Simulation summary

DFT (PBEsol) gives MoSn5 in I4/mcm a formation energy of -0.04 eV per atom.
hybrid DFT (HSE06) predicts that Lu4PdAuCu2 in Pm has a formation energy of -0.63 eV per atom.
hybrid DFT (HSE06) predicts that In3Te4 in P-43m has a density of states N(E) averaged over approximately EF ± 0.4 eV of 0.469 states/eV per atom.
DFT (r2SCAN) predicts that a neutral Bi-on-Te antisite in LaBiTe in Pnma (24-atom supercell, referenced to the pure elements) has a formation energy E_f of 1.84 eV.
HLE16 predicts that the (010) surface of TlHfS2F in P21/m (5.5 Å film) has a theoretical direct gap Eg,dir of 1.431 eV.
PBE0 gives K2TlInO4 in P2/m a theoretical max. energy gap near EF of 3.301 eV and a theoretical energy gap between occupied and unoccupied states of 3.301 eV.
DFT (r2SCAN) predicts that a (10-10) film of CrPdP (about 11 Å thick, with Mo for the outermost Cr) (remark: doubtful) has a net magnetization of 0.61 μB per atom.
hybrid DFT (HSE06) predicts that a (0001) slab of CmCl3 in P63/m (film thickness 8.2 Å) has a maximum site-projected spin moment of 6.779 μB.